Computed values

Ca3AlAs3 (space group Pnma) by derived from HSE06 and from an estimate of the branch point (r2SCAN) -> shifted charge neutrality level (CNL) above the VBM 0.655 eV